First-principles data

| compound | case | theory | remark | result |
|---|---|---|---|---|
| initially clean amorphous HfO₂ in which O is replaced by 2 F, 0.8 per square nanometre | recoil ejection of HfF from the surface, collective kick of the HfF unit (shared ligands in) along the surface normal, outward, 5 Hf–O and 1 F–Hf bonds to the surface, Hf at −1.08 Å relative to the highest atom, 1.19 nm² cell, 0 K | RPBE on r2SCAN geometries | not checked against measurements; a learned potential made the glass | frozen-atom removal energy (to take neutral HfF far away with every atom frozen) 18.31 eV |
| F-modified Mo(100) (2.5 F nm⁻² added to the bare surface) | recoil ejection of Mo from the surface, Mo launched straight out along the surface normal, 9×Mo-Mo + 1×Mo-F bonds, 1.70 Å under the highest atom, A = 0.79 nm², T = 0 K | DFT (r2SCAN) | this method missed its lab check on differences between elements' cohesive energies | frozen-atom removal energy (to take neutral Mo far away with every atom frozen) 7.15 eV |